{"compound": "wurtzite aluminum nitride", "space_group": "P63mc", "system": "V(N)–Ga(Al) complex, charge 0, spin 1/2, about C1 symmetry, nucleus: N with 3 Al at 1.86 to 1.87 Å and 1 Ga at 1.99 Å, 1.99 Å from the atom with the most spin", "method": "r²SCAN on HSE06 geometries", "remark": "in a test radical the isotropic part was over 25% off the all-electron value", "isotropic ¹⁴N hyperfine coupling a [MHz]": 27.1, "axial ¹⁴N hyperfine coupling b (A∥ = a + 2b) [MHz]": 3.27}